DFT results

Y4PdZn [F-43m] was studied in DFT-r2SCAN, where its mean Bader basin volume (Y) equals 21.2 Å³, its mean Bader basin volume (Pd) equals 34.4 Å³ and its mean Bader basin volume (Zn) equals 31.8 Å³.